According to DFT-LDA, SnS-structured monolayer SnTe (initially polar structure relaxed at +2% armchair strain and fixed zigzag cell length) (remark: not checked against measurements) has a lattice constant along the armchair direction of 4.525 angstrom, a lattice period along the zigzag axis of 4.436 angstrom, a thickness d (outermost atomic plane to outermost atomic plane) of 3.09 angstrom, an armchair-axis polar displacement δ of the metal atoms of 0.109 angstrom, an in-plane P_2D of 126 pC/m and a mean effective charge of a metal cation over its polar off-centre shift of 7.2 e.
At the DFT (r2SCAN) level, SnS-structured monolayer GeSe (zigzag strain: +2%, armchair axis: fixed, ions relaxed, initial structure: polar) (remark: not checked against measurements) shows a lattice constant along the armchair direction of 4.753 angstrom, a lattice period along the zigzag axis of 3.828 angstrom, a thickness d (outermost atomic plane to outermost atomic plane) of 2.60 angstrom, an armchair-axis polar displacement δ of the metal atoms of 0.659 angstrom, an in-plane P_2D of 493 pC/m and a mean effective charge of a metal cation over its polar off-centre shift of 4.2 e.
According to DFT (PBEsol), SnS-structured monolayer SnSe (εxx = εyy = -2%, geometry optimized from a polar structure) (remark: not checked against measurements; it has no polar well) has a lattice constant along the armchair direction of 4.152 angstrom, a lattice period along the zigzag axis of 4.152 angstrom, a thickness d (outermost atomic plane to outermost atomic plane) of 2.74 angstrom, an armchair-axis polar displacement δ of the metal atoms of -0.001 angstrom, a 2D stress in the armchair direction (tensile positive) of -1.90 N/m and a 2D stress in the zigzag direction (tensile positive) of -1.90 N/m.
At the DFT (PBEsol) level, the SnS monolayer (SnS structure type) (εxx = εyy = -2%, geometry optimized from a polar structure) (remark: not checked against measurements; it has no polar well) shows a lattice constant along the armchair direction of 4.006 angstrom, a lattice period along the zigzag axis of 3.964 angstrom, a thickness d (outermost atomic plane to outermost atomic plane) of 2.99 angstrom, an armchair-axis polar displacement δ of the metal atoms of 0.003 angstrom, a 2D stress in the armchair direction (tensile positive) of -0.79 N/m and a 2D stress in the zigzag direction (tensile positive) of -1.05 N/m.
According to DFT (r2SCAN), an SnS-type monolayer of GeS (at +4% strain along the zigzag axis with the other axis held, relaxed from a polar start) (remark: not checked against measurements) has a lattice constant along the armchair direction of 4.690 angstrom, a lattice period along the zigzag axis of 3.677 angstrom, a thickness d (outermost atomic plane to outermost atomic plane) of 2.58 angstrom, an armchair-axis polar displacement δ of the metal atoms of 0.759 angstrom, an in-plane P_2D of 518 pC/m and a mean effective charge of a metal cation over its polar off-centre shift of 3.7 e.